Calculated properties

G0W0 from r2SCAN predicts that InSiTe3 [#162] (start: r²SCAN, carriers: electrons) has an electron effective mass m* from single-shot GW along the axis of smallest mass of 0.26 m_e, an electron effective mass m* from one-shot GW along the axis of largest mass of 0.41 m_e, an assured electron density-of-states effective mass (G0W0) of 0.50 m_e, a G₀W₀ conduction-band complexity factor of 4.5 and an assured G₀W₀ conduction-band complexity factor of 1.6.